{"formula": "dissociative attachment process e + CHClI2 → I + CHClI⁻ in the gas phase", "xc": "CCSD(T)//ωB97X-D3(BJ)", "remark": "not checked against measurements", "0 K thermochemical threshold energy [eV]": 0.17}
{"formula": "Si3Ge (space group P-4m2) in which As replaces 3.12% of the Ge atoms (3.8×10²⁰ cm⁻³)", "case": "ordered alloy, periodically repeated neutral dopants, lattice constants fixed at the undoped r2SCAN values, no SOC", "xc": "HSE06 on r2SCAN geometries", "remark": "this method missed its lab check", "computed change in Eg on adding as many electrons to the undoped host in jellium [eV]": -0.017}
{"formula": "TMA on the clean ZrN(100) surface", "case": "non-dissociative adsorption, θ = 0.73 nm⁻²", "xc": "rev-vdW-DF2", "shortest Al_ads–N_surf bond distance [Å]": 1.94}
{"formula": "Al at the Σ3 (111)[1-10] symmetric tilt grain boundary (coherent twin) in fcc Cu", "case": "substituting for Cu, 1.51 solute atoms per nm²", "xc": "PBEsol + Landauer transport", "remark": "the same calculation in r2SCAN missed its lab check on pure metals' clean boundaries; the solute hardly binds there; the solute's site lies off the boundary plane; may not be converged", "increase in resistance-area product over the clean boundary [fΩ m²]": 0.0081, "RA product [fΩ m²]": 0.0348, "average probability of electron reflection [%]": 3.73, "Landauer conductance per unit cross-sectional area [×10¹⁵ S/m²]": 1.073}